Simulation summary

- orthorhombic Sc2PdCuAl4 in Amm2: OFR2 N(E) within ~0.2 eV of EF 0.309 states/eV per atom
- cubic MnPtCuAl in F-43m: HSE06 N(E) within ~0.2 eV of EF 0.282 states/eV per atom, degree of spin polarisation around EF -13.21 %, maximum local spin moment 4.182 μ_B